Q: What does HSE06 hybrid DFT give for Ni3AgAu2In6 [R-3] (+1.5% biaxial strain in the (0001) plane)?
A: The calculated energy band gap is 0.00 eV.